DFT results

monoclinic Al6As6BiGaInSb (Cm) by OFR2 (remark: doubtful: it includes the strain energy of another functional's geometry) → alloy formation enthalpy from the Cm parent compounds In2Al6As6BiSb and Ga2Al6As6BiSb -0.885 meV per atom